{"compound": "Ag₂F₆Pt", "space_group": "P-3m1", "method": "PET-MAD-S 1.6 (machine-learned potential)", "min. optical phonon freq. at Γ (imag. as negative) [cm-1]": -85.67}